DFT results

Crystal	Functional	Length of the newly formed Co–N bond in the first product [angstrom]	Mayer bond index for the Co-N bond formed in the first product	First product's Hirshfeld charge on cobalt [e]	r_H–Cl (new bond in product 2) [angstrom]	Mayer bond order of the new H-Cl bond in the second product
the gas-phase protolysis CoCl2 + HN(CH3)2 → Co(N(CH3)2)Cl + HCl	ωB97X-D3(BJ)	1.80	1.05	0.43	1.28	0.99